| crystal | symmetry | system | theory | remark | result |
|---|---|---|---|---|---|
| tetragonal Hf3Te2 | I4/mmm | Al_Hf (10-fold site), 16.7% Al | r2SCAN+rVV10 | - | density of electronic states g(E) within roughly 0.4 eV on either side of the Fermi level 0.514 states/eV per atom |
| 2H-NbS2 | - | Zn_Nb, 1 in 8 | r²SCAN | doubtful: the cells may differ in a second way, such as a distortion that only some of them made, so their differences needn't come from the stated change | density of electronic states g(E) within roughly 0.4 eV on either side of the Fermi level 0.558 states/eV per atom |
| cubic Ni3Sb | Pm-3n | - | TM | doubtful: the average over energy may be far from the value at the Fermi level itself, and can even change the other way | density of electronic states g(E) within roughly 0.4 eV on either side of the Fermi level 1.163 states/eV per atom |
| cubic Cu3Pt | Pm-3m | Ca_Cu, 1 in 24 | PBEsol | - | density of electronic states g(E) within roughly 0.4 eV on either side of the Fermi level 0.397 states/eV per atom |
| WPd12Sn3 | P4/mmm | neutral Pd vacancy (site 5 of 5), 32-atom cell | HSE06 | - | density of electronic states g(E) within roughly 0.4 eV on either side of the Fermi level 0.414 states/eV per atom |
| trigonal Ga3RhSc3Si2 | P31m | Mg_Sc, 1 in 9 | HSE06 | - | density of electronic states g(E) within roughly 0.4 eV on either side of the Fermi level 0.217 states/eV per atom |
| ZrPdGe | P21/m | neutral Pd-on-Zr antisite (next to 5 Ge, 6 Pd and 4 Zr), 36-atom cell | r²SCAN | - | density of electronic states g(E) within roughly 0.4 eV on either side of the Fermi level 0.361 states/eV per atom |
| tetragonal Al6CrTi | P4/mmm | - | PBEsol | - | density of electronic states g(E) within roughly 0.4 eV on either side of the Fermi level 0.490 states/eV per atom; spin polarisation in the vicinity of the Fermi level 7.69 %; largest atomic spin magnetic moment 1.768 μB |
| rhombohedral In4Pd3Pt | R-3m | - | PBEsol | - | density of electronic states g(E) within roughly 0.4 eV on either side of the Fermi level 0.371 states/eV per atom |
| trigonal Al3Cu2 | P-3m1 | Nb_Al (11-fold site), 1 in 18 | LDA | - | density of electronic states g(E) within roughly 0.4 eV on either side of the Fermi level 0.312 states/eV per atom |
| tetragonal CuAu8 | I4/mmm | - | r2SCAN+D3(BJ) | - | density of electronic states g(E) within roughly 0.4 eV on either side of the Fermi level 0.262 states/eV per atom |
| monoclinic Ni6Pt7Co | C2/m | Cu_Pt (site 1 of 4), 1 in 21 | PBEsol | - | density of electronic states g(E) within roughly 0.4 eV on either side of the Fermi level 1.410 states/eV per atom; spin polarisation in the vicinity of the Fermi level -36.99 %; largest atomic spin magnetic moment 1.978 μB |